Calculated properties

Formula  Case  Theory  Remark  net spin magnetic moment in charge state +2 [μB]  Shortest interatomic distance from the Fe atom to a bonded neighbour, O, charge state +2 [Å]  IAO partial charge on Fe (charge state +2) [e]  Peak single-atom spin from Hirshfeld population analysis, on Fe, in the +2 charge state [μB]
interstitial Fe defect in the near-interface region of model 2 of the SiO2/Si(001) stack  1.5 Å into the Si from interface 1, bonded to 4 O at charge +2, bonded to 6 Si at charge -2  HSE06  one site in one model; the defect moves or rebonds away from this site; its depth differs with its charge  4  2.081  1.43  3.72